HSE run on BaMgAsO4F (C2/c) finished: formation energy per atom = -2.60 eV per atom
HSE run on double perovskite MgLa2GeO6, (0001) in-plane biaxial strain of -1% finished: V/N = 11.5 Å3/atom
GGA-PBEsol run on CdHgZn3Se5 (Imm2), (001) plane strained biaxially by +3%, remaining dimensions unchanged (remark: doubtful: the gap is so narrow that the bands may be inverted) finished: orientationally averaged effective hole mass (harmonic average) = 0.090 m_0
GGA-PBEsol run on FeRu4In5 (P4/mmm), at 5 GPa finished: net magnetic moment μ = 0.21 Bohr magnetons per atom